Task: estimate the PET-OMAD-S (machine-learned potential) result for Cu6Ba3SiGe2 (space group C2/m, monoclinic) (C2/m ordered phase, 56% dissimilar pairs).
Answer: formation enthalpy -0.26 eV atom⁻¹

Q: What does DFT (r2SCAN) give for ordered Cu2Al0.5Ga0.5 (space group Pmmm, orthorhombic)?
A: The density is 7.831 g/cm³, the average nearest-neighbor distance ⟨dNN⟩ is 2.534 Å, the unit-cell edge length a is 2.899 Å, the b is 3.183 Å, the c-axis lattice parameter is 8.063 Å and the avg. 1NN shell distance (Cu site) is 2.623 Å.

Task: estimate the hybrid DFT (HSE06) result for Ga3Zn3Cd2 (space group R32, rhombohedral) ((0001) in-plane biaxial strain of +1%) (remark: doubtful).
Answer: density of electronic states g(E) within roughly 0.2 eV on either side of the Fermi level 0.251 states/eV per atom

Task: estimate the DFT (r2SCAN) result for ordered Hf2.5Zr0.5O (space group C2, monoclinic).
Answer: unit-cell edge length a 9.679 Å, b 5.560 Å, c-axis lattice parameter 6.023 Å, density 12.29 g/cm³, average nearest-neighbor distance ⟨dNN⟩ 2.236 Å and lattice parameter β (conventional cell) 122.1 °

Q: What does LAK give for La2FeTe (space group R-3m)?
A: The net magnetic moment μ is 0.04 μB/atom.

Q: What does PET-OMat-S (machine-learned potential) give for MnCu2GeS4 (space group I-42m, tetragonal)?
A: The G_Hill is 28.48 GPa, the Hill-averaged Young's modulus is 75.57 GPa, the c11 is 97.15 GPa, the c12 is 67.14 GPa, the c13 is 57.97 GPa and the c33 is 94.51 GPa.

Task: estimate the HISS result for Al3Ru4Nb (space group P4/mmm, tetragonal).
Answer: lowest zone-centre optic mode frequency (negative when imaginary) 162.6 1/cm

Q: What does DFT (PBEsol) give for C4H7I2NO2 (space group Cc, monoclinic)?
A: The avg. 1NN shell distance (O site) is 1.345 Å.